First-principles data

Ru7Al (space group Fm-3m) was studied in optB86b-vdW, where its DOS near E_F (about ±0.2 eV) equals 1.169 states/eV per atom.
Pd2Tl3 (space group P-3m1) was studied in r²SCAN, where its frequency of the lowest Γ-point optical mode (negative values denote imaginary frequencies) equals 57.93 cm^-1.